When La4BiTe7 (space group P-4m2) is calculated with r2SCAN+rVV10, the wavelength of the dip in R(λ) is 670 nm and the R_min at the reflectivity dip is 25 %.

When Y8C3Se4S (space group R-3m) is calculated with DFT (r2SCAN), the wavelength of the dip in R(λ) is 420 nm and the R_min at the reflectivity dip is 21 %.